First-principles data

| Compound | Space group | Case | Method | Result |
|---|---|---|---|---|
| Ga₆AsSb₅ | R3 | - | r2SCAN | unit cell dimension a 7.388 Å; lattice parameter c 21.12 Å |
| ordered Sc₀.₂₅Ga₀.₅Al₀.₂₅N | Cmmm | Fe_Ga, 1 out of 8 | r2SCAN | unit cell dimension a 6.024 Å; b 8.466 Å; lattice parameter c 3.020 Å; average distance from the impurity site to the 6 nearest atoms 2.145 Å; lattice volume change on a per-atom basis 0.182 % |
| MoO₂ | Fm3̄m | F_O, 1 out of 32 | r2SCAN | unit cell dimension a 4.929 Å; average distance from the impurity site to the 4 nearest atoms 2.229 Å; lattice volume change on a per-atom basis 0.317 % |
| ordered In₀.₆Al₀.₄As₀.₄Sb₀.₆ | Cm | Cd_Al (site 2 of 2), 1 out of 6 | r2SCAN | unit cell dimension a 7.575 Å; b 4.379 Å; lattice parameter c 18.40 Å; average distance from the impurity site to the 4 nearest atoms 2.766 Å; lattice volume change on a per-atom basis 0.310 % |